formula	method	remark	κ_min (Cahill-Pohl, 300 K) [W/m-K]	high-T Cahill-Watson-Pohl minimum thermal conductivity [W/m-K]	P-wave velocity VP [km/s]	transverse sound velocity [km/s]
amorphous Hf54Zr20Y15Si11 oxynitride with 35% N	r2SCAN+rVV10	a learned potential made the glass	0.96	1.1	5.25	2.74
glassy 77.8Al2O3-7.4La2O3-14.8SiO2 (mol%)	r2SCAN+rVV10	a learned potential made the glass	1.3	1.7	7.22	3.98
amorphous Hf85Lu9Sr6 oxide	r2SCAN+rVV10	a learned potential made the glass	0.87	0.96	4.65	2.40
glassy 38.8HfO2-36.2ZrO2-13.1La2O3-11.9Nb2O5 (mol%)	r2SCAN+rVV10	a learned potential made the glass	0.87	0.97	4.81	2.53
glassy Si37Se63	r2SCAN+rVV10	a learned potential made the glass; its conductivities tend to be high	0.30	0.31	2.52	1.45
amorphous Si79P15Al6 oxide	r2SCAN+rVV10	a learned potential made the glass; the cells have voids	1.0	1.2	5.88	3.48
glassy 81SnO2-10.7Al2O3-8.3In2O3 (mol%)	r2SCAN+rVV10	a learned potential made the glass	1.0	1.2	5.53	2.86
glassy B58Si42 (2.279 g/cc)	r2SCAN+rVV10	a learned potential made the glass	1.4	2.0	8.98	5.45
glassy 70Ta2O5-30La2O3 (mol%)	r2SCAN+rVV10	a learned potential made the glass	0.76	0.81	4.16	2.18
glassy Ge36P11Se53	r2SCAN+rVV10	a learned potential made the glass; its conductivities tend to be high	0.32	0.33	2.59	1.41
amorphous Al80B20 oxide	r2SCAN+rVV10	a learned potential made the glass	1.5	2.0	8.02	4.43
amorphous As37Se34Te29	r2SCAN+rVV10	a learned potential made the glass; its conductivities tend to be high	0.25	0.25	2.18	1.15
glassy SiO1.53N0.313	r2SCAN+rVV10	a learned potential made the glass; the cells have voids	1.2	1.5	6.95	4.07
glassy Al0.69Hf0.31O1.204N0.301	r2SCAN+rVV10	a learned potential made the glass	1.2	1.4	6.05	3.30
glassy 25.2Al2O3-7.3Nb2O5-67.5TeO2 (mol%)	r2SCAN+rVV10	a learned potential made the glass	0.79	0.85	4.18	2.39
glassy 37.9Ta2O5-48.5TiO2-13.6Bi2O3 (mol%)	r2SCAN+rVV10	a learned potential made the glass	0.79	0.86	4.21	2.24
glassy Ge43S40Te17	r2SCAN+rVV10	a learned potential made the glass; its conductivities tend to be high	0.37	0.37	2.85	1.61
amorphous Ge8P7Se54S31	r2SCAN+rVV10	a learned potential made the glass; its conductivities tend to be high	0.25	0.25	2.13	1.11
glassy Ge15S50Se35	r2SCAN+rVV10	a learned potential made the glass; its conductivities tend to be high	0.25	0.26	2.14	1.11
glassy 81SiO2-12.5Li2O-6.5Y2O3 (mol%)	r2SCAN+rVV10	a learned potential made the glass	1.0	1.2	5.48	3.27
glassy 66.2SiO2-25Al2O3-8.8ZrO2 (mol%)	r2SCAN+rVV10	a learned potential made the glass	1.1	1.3	6.14	3.63
glassy 40.9ZnO-13.6In2O3-25SnO2-20.5MgO (mol%)	r2SCAN+rVV10	a learned potential made the glass	0.95	1.1	5.12	2.62
glassy 93HfO2-7Ta2O5 (mol%)	r2SCAN+rVV10	a learned potential made the glass	0.87	0.95	4.47	2.35
glassy Si31As24Se45	r2SCAN+rVV10	a learned potential made the glass; its conductivities tend to be high	0.33	0.34	2.71	1.51